DFT results

compound; symmetry; system; functional; remark; theoretical band gap [eV]
Ta₄CoAl; P4/mcc, tetragonal; (1 1 0) face, slab thickness = 8.8 Å; DFT-HSE06; -; 0.00
potassium hexabromoiridate (K₂IrBr₆); C2/m, monoclinic; (0 0 1) face, slab thickness = 17.8 Å; DFT-HSE06; doubtful; 0.84
BaZnSi; P6₃/mmc, hexagonal; (112̄0) face, slab thickness = 8.6 Å; BEEF-vdW; doubtful: the gap is so narrow that the bands may be crossed or inverted; 0.09
AuGaTe₂; Ibam, orthorhombic; -; rev-vdW-DF2; -; 0.00
La4HfTi2O12; R-3; -; DFT-HSE06; -; 5.06
CaAg3Ga3; P21/m; (010) surface, 6.5 Å film; DFT-PBEsol; -; 0.00
YRhPdIn; F4̄3m, cubic; (1 1 0) face, slab thickness = 9.4 Å; DFT-HSE06; -; 0.00
Na₃Sr₃Sb₂Bi; P6̄2m, hexagonal; (101̄0) face, slab thickness = 7.1 Å; DFT-HSE06; -; 0.66
Ti₆CoNi₂Pd₃; Cmmm, orthorhombic; -; WC; -; 0.00
FeCo₂Pt₅Ni₂; P4/mmm, tetragonal; (1 1 0) face, slab thickness = 5.7 Å; DFT-PBEsol; -; 0.00
ordered Mg₀.₅Cd₀.₅Se; I4̄2d, tetragonal; -; DFT-PBEsol; -; 1.49
LiFeSi₂O₆ pyroxene; C2/c, monoclinic; (0 0 1) face, slab thickness = 9.9 Å; PBEsol+DMFT; not the ground state; 3.98